Within PW91, TaVO5 in I4mm is found to have a formation energy per atom of -2.50 eV/atom.
Within DFT-PBE, WGe2 in I4/mmm (remark: doubtful: it includes the strain energy of another functional's geometry) is found to have a formation energy per atom of 0.16 eV/atom.
PtInSn in Pmmn, orthorhombic was studied in DFT-PBEsol, where its formation energy per atom equals -0.50 eV/atom.
Within PET-MAD-S 1.6 (machine-learned potential), GeSi2N4 in I-42d is found to have a formation energy per atom of -0.86 eV/atom.
Within DFT-PBE, A15 Zr3Sn in Pm-3n is found to have a formation energy per atom of -0.35 eV/atom.
Within MACE-MPA-0 (machine-learned potential), SrCaO2 in R-3m, rhombohedral is found to have a formation energy per atom of -2.95 eV/atom.
Within DFT-PBE, HfMo3N4 in P-3m1 (remark: doubtful: it includes the strain energy of another functional's geometry) is found to have a formation energy per atom of -0.62 eV/atom.
triclinic NiV2O6 was studied in DFT-r2SCAN (remark: doubtful: it includes the strain energy of another functional's geometry), where its formation energy per atom equals -2.24 eV/atom.
In2SeS in P-6m2, hexagonal was studied in PET-OMAD-S+D3(BJ) (machine-learned potential), where its formation energy per atom equals -0.50 eV/atom.
Within DFT-PBE, ZrSiO4 in C2, monoclinic is found to have a formation energy per atom of -3.02 eV/atom. As measured, ZrSiO4 (zircon, I41/amd) has a formation enthalpy of -2034.2 kJ/mol (298 K).
LaGaSe3 in R-3c, rhombohedral was studied in PET-OMAD-S (machine-learned potential), where its formation energy per atom equals -1.03 eV/atom.
Within DFT-PBEsol, ZnCdS2 in P4/mmm, tetragonal is found to have a formation energy per atom of -0.48 eV/atom.
Within optB88-vdW, Ba3SnTi2O9 in P4/mmm, tetragonal (remark: doubtful: it includes the strain energy of another functional's geometry) is found to have a formation energy per atom of -3.12 eV/atom.
Within DFT-r2SCAN, SnWO5 in Amm2, orthorhombic (remark: doubtful: it includes the strain energy of another functional's geometry) is found to have a formation energy per atom of -1.95 eV/atom.
Within optB88-vdW, Ti2Mo2CN3 in P3m1, trigonal (remark: doubtful: it includes the strain energy of another functional's geometry) is found to have a formation energy per atom of -1.06 eV/atom.
Within revPBE, NaMnAs in P4/nmm, tetragonal is found to have a formation energy per atom of -0.44 eV/atom.